First-principles data

[HSE06] SrAuO2 (space group C2/m): optical dielectric constant = 5.18, refractive index n = 2.28, optical anisotropy Δn = 0.405, below-bandgap Fresnel reflectance = 0.152, electronic polarizability = 8.79 Å³ per formula unit
[r2SCAN] Sm₃WO₆(BO₃) (space group P6₃, hexagonal): optical dielectric constant = 4.15, ε_ionic = 10.4, refractive index n = 2.04, optical anisotropy Δn = 0.023, below-bandgap Fresnel reflectance = 0.117, electronic polarizability = 21.4 Å³ per formula unit
[r²SCAN+U and HSE06] inverse spinel copper ferrite (space group Imma, orthorhombic): optical dielectric constant = 5.45, ε_ionic = 9.15, refractive index n = 2.34, optical anisotropy Δn = 0.155, below-bandgap Fresnel reflectance = 0.160, electronic polarizability = 10.6 Å³ per formula unit
[r²SCAN+U+rVV10 and HSE06] cesium tetrabromomanganate(II) (space group Pnma, orthorhombic): optical dielectric constant = 2.82, ε_ionic = 4.60, refractive index n = 1.68, optical anisotropy Δn = 0.023, below-bandgap Fresnel reflectance = 0.064, electronic polarizability = 24.0 Å³ per formula unit
[HSE06] MgCd₃O₄ (space group P4̄3m, cubic): optical dielectric constant = 4.00, refractive index n = 2.00, optical anisotropy Δn = 0.000, below-bandgap Fresnel reflectance = 0.111, electronic polarizability = 14.4 Å³ per formula unit
[r2SCAN] MgZnGe₂O₆ (space group C2/c, monoclinic): optical dielectric constant = 3.43, ε_ionic = 6.04, refractive index n = 1.85, optical anisotropy Δn = 0.053, below-bandgap Fresnel reflectance = 0.089, electronic polarizability = 11.8 Å³ per formula unit
[HSE06] yttrium chromate(V) (space group I4₁22, tetragonal): optical dielectric constant = 4.04, refractive index n = 2.01, optical anisotropy Δn = 0.216, below-bandgap Fresnel reflectance = 0.113, electronic polarizability = 9.50 Å³ per formula unit
[HSE06] CaNiO₃ (space group P6₃/mmc, hexagonal): optical dielectric constant = 5.62, refractive index n = 2.37, optical anisotropy Δn = 0.763, below-bandgap Fresnel reflectance = 0.165, electronic polarizability = 7.89 Å³ per formula unit
[HSE06] dicalcium manganate (space group I4/mmm, tetragonal): optical dielectric constant = 4.92, refractive index n = 2.22, optical anisotropy Δn = 0.039, below-bandgap Fresnel reflectance = 0.143, electronic polarizability = 10.9 Å³ per formula unit
[HSE06] HgBeS₂ (space group Pmn2₁, orthorhombic): optical dielectric constant = 6.28, refractive index n = 2.51, optical anisotropy Δn = 0.192, below-bandgap Fresnel reflectance = 0.185, electronic polarizability = 11.7 Å³ per formula unit
[HSE06] α-magnesium arsenide: optical dielectric constant = 7.20, refractive index n = 2.68, optical anisotropy Δn = 0.000, below-bandgap Fresnel reflectance = 0.209, electronic polarizability = 19.0 Å³ per formula unit
[r²SCAN+U and HSE06] Ca₄MgNi₃Si₈O₂₄ (space group C2, monoclinic): optical dielectric constant = 2.98, ε_ionic = 5.19, refractive index n = 1.73, optical anisotropy Δn = 0.037, below-bandgap Fresnel reflectance = 0.071, electronic polarizability = 41.5 Å³ per formula unit
[r²SCAN and r²SCAN+rVV10] Ba₃Ta₂S₈ (space group P2/m, monoclinic) (remark: has imaginary modes): optical dielectric constant = 7.02, refractive index n = 2.65, optical anisotropy Δn = 0.092, below-bandgap Fresnel reflectance = 0.204, electronic polarizability = 52.0 Å³ per formula unit, wavenumber of the highest-lying longitudinal polar phonon = 439 1/cm
[HSE06] Ca₂InAlS₅ (space group Cmc2₁, orthorhombic): optical dielectric constant = 5.33, refractive index n = 2.31, optical anisotropy Δn = 0.049, below-bandgap Fresnel reflectance = 0.156, electronic polarizability = 27.4 Å³ per formula unit
[HSE06] Ba2Cu2VF12 (space group P-1): optical dielectric constant = 2.52, refractive index n = 1.59, optical anisotropy Δn = 0.029, below-bandgap Fresnel reflectance = 0.051, electronic polarizability = 18.4 Å³ per formula unit
[r2SCAN] LiLa₂SbO₆ (space group P2₁/c, monoclinic): optical dielectric constant = 4.14, ε_ionic = 17.2, refractive index n = 2.04, optical anisotropy Δn = 0.036, below-bandgap Fresnel reflectance = 0.116, electronic polarizability = 15.7 Å³ per formula unit
[r2SCAN] BiCrO₄F (space group C2/m, monoclinic): optical dielectric constant = 4.28, ε_ionic = 17.7, refractive index n = 2.07, optical anisotropy Δn = 0.111, below-bandgap Fresnel reflectance = 0.121, electronic polarizability = 14.0 Å³ per formula unit
[r2SCAN] kalsilite (KAlSiO₄) (space group P6₃, hexagonal): optical dielectric constant = 2.36, ε_ionic = 3.63, refractive index n = 1.54, optical anisotropy Δn = 0.004, below-bandgap Fresnel reflectance = 0.045, electronic polarizability = 7.49 Å³ per formula unit; vs experimental value: refractive index = 1.542 (kalsilite, at 589 nm), size of the birefringence = 0.005 (kalsilite, at 589 nm)
[r2SCAN] TlZnAsO₄ (space group P2₁, monoclinic): optical dielectric constant = 3.54, ε_ionic = 9.26, refractive index n = 1.88, optical anisotropy Δn = 0.007, below-bandgap Fresnel reflectance = 0.094, electronic polarizability = 12.3 Å³ per formula unit
[HSE06] rhombohedral samarium oxyfluoride: optical dielectric constant = 3.19, refractive index n = 1.79, optical anisotropy Δn = 0.062, below-bandgap Fresnel reflectance = 0.079, electronic polarizability = 4.28 Å³ per formula unit; vs experimental value: SmOF (phase not stated): refractive index = 1.82 (at 589 nm)
[r2SCAN] Sr2DyNbO6 (space group P21/c): optical dielectric constant = 4.25, ε_ionic = 27.4, refractive index n = 2.06, optical anisotropy Δn = 0.010, below-bandgap Fresnel reflectance = 0.120, electronic polarizability = 17.5 Å³ per formula unit
[r2SCAN] NaZnZr₂F₁₁ (space group C2/m, monoclinic) (remark: has imaginary modes): optical dielectric constant = 2.22, refractive index n = 1.49, optical anisotropy Δn = 0.018, below-bandgap Fresnel reflectance = 0.039, electronic polarizability = 14.7 Å³ per formula unit, wavenumber of the highest-lying longitudinal polar phonon = 676 1/cm
[PBEsol+U] TiVO₃ (space group R3̄, rhombohedral): optical dielectric constant = 11.8, ε_ionic = 13.1, refractive index n = 3.43, optical anisotropy Δn = 0.280, below-bandgap Fresnel reflectance = 0.301, electronic polarizability = 9.62 Å³ per formula unit
[HSE06] CaPtGeO₆ (space group P3̄1c, trigonal): optical dielectric constant = 47.8, refractive index n = 6.91, optical anisotropy Δn = 6.167, below-bandgap Fresnel reflectance = 0.558, electronic polarizability = 25.1 Å³ per formula unit